Simulation summary

- NiNb3O8 in No. 8: DFT (r2SCAN) mean distance between the Nb site and its first-shell neighbors 2.009 Å
- Co2Nb3Ge4 in C2/m: DFT (PBEsol) mean distance between the Nb site and its first-shell neighbors 2.811 Å